Computed values

Crystal, Symmetry, Case, Functional, Remark, Result
ScInSe2, R3m, Sn on In's site, HSE06, -, E(-1/0) - E_VBM 0.00 eV; E_CBM - E(-1/0) 0.40 eV
wolframite-type indium vanadate, P2/c, O self-interstitial (O_i), r2SCAN with HSE06 band edges, -, E(+2/+3) - E_VBM 0.76 eV
FeV5(PO4)6, P1, -, r2SCAN+U shifted to the HSE06 gap, -, α_dir(589 nm) 8.5 per μm
NiPd3Au2, Cmmm, -, r2SCAN, -, density of states at the Fermi energy including spin-orbit interaction 0.57 per eV per atom
NiPtO2, R-3m, -, r2SCAN, -, quadratic spin-wave dispersion coefficient 885 meV Å²; magnetic exchange stiffness (A_ex) 8.3 pJ/m
fcc Co(110)/orthorhombic LaYO3(001) interface, -, -, r2SCAN+rVV10, -, interface dipole 2.02 eV
Ca2TiIr3, P63/mmc, -, r2SCAN, -, zz component of the Ir electric-field-gradient tensor in its principal axis system 37.0 ×10²¹ V/m²; η_Q(Ir) 0.41; absolute value of the nuclear quadrupole coupling constant of iridium 731 MHz; max. NQR freq. (Ir) 375 MHz
LaCrSeO6, P-31c, -, r2SCAN + SOC, -, orbital moment per Cr atom for M ∥ [−0.09 −0.15 1] -0.024 μ_B; orbital moment per Cr atom for M ∥ [1 −0.01 0] -0.023 μ_B
Ba2AgSbO6, I4/m, free holes, HSE06 + SOC, -, largest ratio of power factor to scattering time at 300 K 24 ×10¹⁰ W/(m K² s); largest ratio of power factor to scattering time at 600 K 38 ×10¹⁰ W/(m K² s); largest ratio of power factor to scattering time at 900 K 39 ×10¹⁰ W/(m K² s)
Cs2KAu3As2, R-3m, -, r2SCAN+rVV10, -, zz component of the Au electric-field-gradient tensor in its principal axis system -50.7 ×10²¹ V/m²; η_Q(Au) 0.17; absolute value of the nuclear quadrupole coupling constant of gold 670 MHz; max. NQR freq. (Au) 337 MHz
LiRa3IrO6, C2/c, -, r2SCAN, -, total spin magnetization with SOC 1.64 μB per formula unit
TiV2Ru3, P4/mmm, -, r2SCAN, -, "ħω_p 3.79 eV; root mean square (RMS) electron velocity on the Fermi surface 3.23 ×10⁵ m/s; ρ·λ 13.3 ×10⁻¹⁶ Ω m²; ω_p,min 3.23 eV; maximum plasma frequency 4.03 eV; resistivity × MFP along the best axis 11.4 ×10⁻¹⁶ Ω m²"
MgAuZn11, C2/m, -, r2SCAN, -, absolute value of the nuclear quadrupole coupling constant of gold 102 MHz; max. NQR freq. (Au) 52.3 MHz
marcasite iron ditelluride, Pnnm, -, HSE06 + SOC, -, number density of carriers of each sign without doping at 600 K 2.9e+15 per cm³; number density of carriers of each sign without doping at 900 K 2.3e+17 per cm³
Ba4Sr3Ag, P4/mmm, -, r2SCAN, -, V/N 54.3 A^3/atom
Cu2GeS3 (copper germanium sulfide), Imm2, "Ge on the S site (Ge_S), Wyckoff site 2b, x = 0, y = 0.5, z = 0.26", HSE06, further charges may be stable, E(-1/0) - E_VBM 0.59 eV; E_CBM - E(-1/0) 0.06 eV
trigonal Tm2O2S(0001)/cubic GaN(111)A interface, -, -, r2SCAN+rVV10, -, work of separation per unit area 2.56 J/m^2; shortest distance across the interface 1.91 angstrom; interface dipole 1.39 eV
KAu(IO3)4, C2, -, r2SCAN, -, zz component of the Au electric-field-gradient tensor in its principal axis system 13.8 ×10²¹ V/m²; η_Q(Au) 0.19; absolute value of the nuclear quadrupole coupling constant of gold 183 MHz; max. NQR freq. (Au) 92.1 MHz
NdMoO4Br, P-1, "O vacancy, site 2i at 0.18 0.51 0.46", r2SCAN with HSE06 band edges, 4f levels left out, E_CBM - E(0/+1) 0.52 eV
SrScPt2Cu, I-4m2, -, r2SCAN, -, zz component of the Pt electric-field-gradient tensor in its principal axis system 26.6 ×10²¹ V/m²; η_Q(Pt) 0.48
InAlN2, Pmc21, Mn on In's site, r2SCAN with HSE06 band edges, -, E(0/+1) - E_VBM 1.24 eV; E_CBM - E(0/+1) 1.26 eV; E(-1/0) - E_VBM 2.05 eV; E_CBM - E(-1/0) 0.46 eV
P42/nmc HfO2(101) on P3121 BiPO4(10-10), -, -, r2SCAN+rVV10 with HSE06 band edges, -, valence band discontinuity ΔE_v (positive if higher in HfO2) -0.29 eV; conduction band discontinuity ΔE_c (positive if higher in HfO2) 1.11 eV
BiGaV2S6, P2_1/m, -, HSE06, -, calculated direct gap E_g^dir 1.67 eV; calculated E_g (with SOC) 1.63 eV
ordered Mn2Ga0.5Al2.5, C2/m, -, r2SCAN + SOC, -, magnetic anisotropy energy density 0.062 MJ/m³; magnetocrystalline anisotropy (MCA) 0.015 meV per magnetic atom; anisotropy field 0.18 T; magnetic hardness parameter 0.32; theoretical limit of the magnetic energy product (BH)_max 99 kJ/m³